B2 AlPd
functional: revPBE
cell volume per atom: 15 Å³ per atom